| crystal | symmetry | method | remark | mean electron effective mass [electron masses] |
|---|---|---|---|---|
| Pb$_{3}$Mg$_{2}$Se$_{2}$Te$_{3}$ | R3m | r²SCAN | doubtful | 0.22 |